Sc3CuZn3Si2 (space group P-62m, hexagonal) by PET-MAD-S 1.6 (machine-learned potential) => volume 16.2 Å^3/atom